r2SCAN meta-GGA gives huntite-type HoGa3(BO3)4 a volumetric mass density of 5.30 g/cm3 and an E_hull (compound itself excluded from the hull) of 9 meV/atom. r2SCAN meta-GGA gives Hf2ZrGeO8 in I-42m a volumetric mass density of 8.25 g/cm3, an E_hull (compound itself excluded from the hull) of 11 meV/atom and an E_coh of 7.04 eV per atom. r2SCAN meta-GGA predicts that La(CN2)F in #63 has a volumetric mass density of 4.95 g/cm3, an E_hull (compound itself excluded from the hull) of -18 meV/atom and an E_coh of 6.30 eV per atom. r2SCAN meta-GGA predicts that BaIn in #63 has a volumetric mass density of 5.74 g/cm3, an E_hull (compound itself excluded from the hull) of -26 meV/atom, an E_coh of 2.80 eV per atom and a D(EF) of 0.27 per eV per atom. r2SCAN+rVV10 gives KTe3 in #63 a volumetric mass density of 4.84 g/cm3, an E_hull (compound itself excluded from the hull) of 91 meV/atom, an E_coh of 2.56 eV per atom and a D(EF) of 0.42 per eV per atom. r2SCAN meta-GGA gives Sr5Au2O8 in #139 a volumetric mass density of 7.06 g/cm3, an E_hull (compound itself excluded from the hull) of -32 meV/atom and an E_coh of 4.77 eV per atom. r2SCAN meta-GGA predicts that chalcopyrite CuBSe2 in I-42d has a volumetric mass density of 5.71 g/cm3, an E_hull (compound itself excluded from the hull) of 42 meV/atom and an E_coh of 3.97 eV per atom. r2SCAN+rVV10 predicts that P2S in C2221 has a volumetric mass density of 2.17 g/cm3, an E_hull (compound itself excluded from the hull) of 122 meV/atom and an E_coh of 3.39 eV per atom. r2SCAN+rVV10 gives calcium amidoborane in #5 a volumetric mass density of 1.38 g/cm3, an E_hull (compound itself excluded from the hull) of 37 meV/atom and an E_coh of 3.68 eV per atom. Measurements on La2CdS4 (Th3P4 type, I-43d) find a density of 5.19 g/cm³ (X-ray density). r2SCAN+rVV10 predicts that La2CdS4 in I-42d has a volumetric mass density of 5.30 g/cm3, an E_hull (compound itself excluded from the hull) of 67 meV/atom and an E_coh of 5.13 eV per atom. r2SCAN+rVV10 gives Cs2RbCuS2 in #136 a volumetric mass density of 3.46 g/cm3, an E_hull (compound itself excluded from the hull) of 89 meV/atom and an E_coh of 3.11 eV per atom. r2SCAN+rVV10 gives PbSb2Te4 in R-3m a volumetric mass density of 6.87 g/cm3, an E_hull (compound itself excluded from the hull) of 7 meV/atom and an E_coh of 2.90 eV per atom. r2SCAN meta-GGA gives Na3Nb3O6(BO3)2 in #189 a volumetric mass density of 3.68 g/cm3, an E_hull (compound itself excluded from the hull) of 57 meV/atom and an E_coh of 6.10 eV per atom. r2SCAN meta-GGA gives K2CdI4 in P21 a volumetric mass density of 3.76 g/cm3, an E_hull (compound itself excluded from the hull) of -4 meV/atom and an E_coh of 2.41 eV per atom. r2SCAN meta-GGA predicts that ZrCuGa in #187 has a volumetric mass density of 7.53 g/cm3, an E_coh of 4.65 eV per atom and a D(EF) of 0.243 per eV per atom. r2SCAN meta-GGA predicts that Pt5TlAs in #123 has a volumetric mass density of 17.77 g/cm3, an E_hull (compound itself excluded from the hull) of 35 meV/atom, an E_coh of 4.94 eV per atom and a D(EF) of 0.17 per eV per atom.